Calculated properties

Li3In [No. 225] by r²SCAN => volume per atom 18.4 Å³/atom
Pb2Ti2P3F3 [No. 47] by GGA-PBEsol => enthalpy of formation -1.36 eV atom⁻¹
Sc2InGaO6 [No. 146], -1% isotropic strain within the (11-20) plane by GGA-PBEsol => energy relative to the unstrained structure 1.963 meV per atom, average of the two in-plane principal stresses (tension taken as positive) -2.849 GPa
ordered Cd0.5Zn0.5O [No. 123] by PBE+D3(BJ) => enthalpy of formation -0.97 eV atom⁻¹
SnMgSe2 [P-6m2] by rVV10 => enthalpy of formation -0.63 eV atom⁻¹
Si2C3 [I-4m2], +2.4% uniaxial strain along [001], other dimensions held by r²SCAN => electron effective mass 0.37 m₀
ordered AlSe0.75S0.25 [No. 156], +1.6% isotropic strain within the (0001) plane by r2SCAN+rVV10 => hole effective mass m_h* harmonically averaged over directions 0.525 m₀
AgAu5Sn2 [No. 6] by MACE-MPA-0 (machine-learned potential) (remark: doubtful: it relaxed to a cell whose proportions differ from the given one's by over 8%) => VRH shear modulus G 5.99 GPa, Young's modulus (Voigt–Reuss–Hill average) 17.26 GPa, ν_H 0.441, longitudinal wave velocity of the polycrystalline aggregate 2.014 km/s, v_t (polycrystal) 0.655 km/s, Debye characteristic temperature from elastic data 82.09 K
AuScBr4 [C2/m] by PET-OMat-S+D3(BJ) (machine-learned potential) => enthalpy of formation -1.29 eV atom⁻¹
In5BP2As4 [No. 1] by GGA-PBE => volume per atom 26.6 Å³/atom
AlPt [No. 166] by r²SCAN (remark: doubtful: it includes the strain energy of another functional's geometry) => enthalpy of formation -0.83 eV atom⁻¹; vs lab value: AlPt (P213): formation enthalpy -47.95 kcal/mol (298 K)
SrCaPb2O6 [No. 123] by r²SCAN (remark: doubtful: it includes the strain energy of another functional's geometry) => enthalpy of formation -1.77 eV atom⁻¹